Calculated properties

crystal  space group  case  method  result
BaPbAl4O8  P21  -  r2SCAN  heat of formation -3.00 eV atom⁻¹
Na4Pt2O  I4/mmm  (110) surface  r2SCAN  work function 2.07 eV
Mg₇Si₈O₂₂(O₂)  #12  -  r2SCAN  mass density 2.86 g/cm^3; signed distance to the hull of all other phases (positive above) 50 meV atom⁻¹; cohesive energy (E_coh) 5.95 eV atom⁻¹
barium nickel oxide Ba₂NiO₃  #71  -  r2SCAN+U  shear modulus of elasticity 39 GPa; modulus of elasticity in tension 101 GPa